First-principles data

When gaseous SeO(OH) (name: hydroxooxoselenium) is calculated with ωB97X-D3(BJ), the shortest central atom–ligand distance d(Se–O) is 1.621 Å, the longest center-to-ligand Se–O distance is 1.778 Å and the θ(O–Se–O) is 105 °.

We ran ωB97X-D3(BJ) on gaseous Se(OH)(OEt)⁺ (doublet, cation of: ethoxo(hydroxo)selenium) and found that its shortest central atom–ligand distance d(Se–O) is 1.677 Å, its longest center-to-ligand Se–O distance is 1.726 Å and its θ(O–Se–O) is 100 °.